{"compound": "Nb2O3Se", "space_group": "P3m1", "method": "PBE+D3(BJ)", "V/N [Å³ per atom]": 14.2}